First-principles data

Formula; Symmetry; System; Functional; Remark; Result
tetragonal Y3Si6N11; #100; +1% biaxial strain in (001), no Poisson relaxation; DFT (PBEsol); -; "average nearest-neighbour interatomic distance 1.819 Å; min. Si–1NN distance 1.688 Å; longest Si–X distance (X = first-shell neighbor) 1.761 Å"
VWS2Te2; -; 2D form, +1.5% in-plane biaxial strain; DFT (PBE); -; "average nearest-neighbour interatomic distance 2.498 Å; z_max − z_min of the atomic positions 3.247 Å; min. W–1NN distance 2.403 Å; longest W–X distance (X = first-shell neighbor) 2.423 Å"
hexagonal Ru3YSi2; #191; in the YRu3Al2 lattice; DFT (PBEsol); -; "average nearest-neighbour interatomic distance 2.610 Å; average nearest-neighbor distance at the 6-coordinate Si site 2.506 Å"
cubic BiFeCaSrO6; #216; in the BaCaFeBiO6 lattice; DFT (PBEsol); -; "average nearest-neighbour interatomic distance 2.115 Å; average nearest-neighbor distance at the 12-coordinate Sr site 2.887 Å"
MgC12; -; sheet, on the lattice of CdC12; DFT (PBEsol); -; "average nearest-neighbour interatomic distance 1.603 Å; z_max − z_min of the atomic positions 7.056 Å; average nearest-neighbor distance at the 30-coordinate Mg site 4.185 Å"
hexagonal ordered Ge1.5Si1.5N4; #174; +3% biaxial strain in (0001), no Poisson relaxation; DFT (PBEsol); -; "average nearest-neighbour interatomic distance 1.798 Å; min. Si–1NN distance 1.774 Å; longest Si–X distance (X = first-shell neighbor) 1.781 Å"
monoclinic GeSi5; #12; +3.6% biaxial strain in (100), no Poisson relaxation; DFT (PBEsol); -; "average nearest-neighbour interatomic distance 2.407 Å; min. Ge–1NN distance 2.448 Å; longest Ge–X distance (X = first-shell neighbor) 2.466 Å"
trigonal AlBN2; #156; +0.75% shear deformation between [1-100] and [11-20]; DFT (PBE); -; "average nearest-neighbour interatomic distance 1.646 Å; min. B–1NN distance 1.523 Å; longest B–X distance (X = first-shell neighbor) 1.523 Å"
monoclinic NbTaO5; #6; ε = +2% along [001], all other strain components zero; DFT-LDA; doubtful; "average nearest-neighbour interatomic distance 1.898 Å; min. O–1NN distance 1.850 Å"
tetragonal AlLaSi; #109; in the LaAlGe lattice; DFT (PBE); -; "average nearest-neighbour interatomic distance 2.751 Å; average nearest-neighbor distance at the 3-coordinate Si site 2.500 Å"
In2PCl2I; -; 2D form; DFT (PBEsol); -; "average nearest-neighbour interatomic distance 2.643 Å; z_max − z_min of the atomic positions 9.024 Å; lattice parameter a 3.808 Å; b lattice parameter 7.357 Å; average distance from the In site to the atoms in its nearest-neighbour shell 2.824 Å"
orthorhombic Mn2VTiB2; #42; +4.5% shear deformation between [010] and [100]; DFT (PBEsol); -; "average nearest-neighbour interatomic distance 2.172 Å; min. V–1NN distance 2.194 Å; longest V–X distance (X = first-shell neighbor) 2.841 Å"
ScInSi2O7; C2; +1.5% shear strain between [010] and [001]; DFT (PBE); -; "average nearest-neighbour interatomic distance 1.728 Å; min. Sc–1NN distance 2.093 Å; longest Sc–X distance (X = first-shell neighbor) 2.200 Å"
orthorhombic Nb2CN; #65; +0.75% shear deformation between [010] and [001]; DFT (PBEsol); -; "average nearest-neighbour interatomic distance 2.176 Å; min. Nb–1NN distance 2.137 Å; longest Nb–X distance (X = first-shell neighbor) 2.272 Å"
monoclinic AlCr2As; #4; +3% biaxial strain in (100), no Poisson relaxation; DFT (PBEsol); doubtful; "average nearest-neighbour interatomic distance 2.417 Å; min. Al–1NN distance 2.514 Å; longest Al–X distance (X = first-shell neighbor) 3.133 Å"
hexagonal AlInSc2O6; #187; in the Sc2YAlO6 lattice; r2SCAN meta-GGA; -; "average nearest-neighbour interatomic distance 2.026 Å; average nearest-neighbor distance at the 3-coordinate In site 2.004 Å"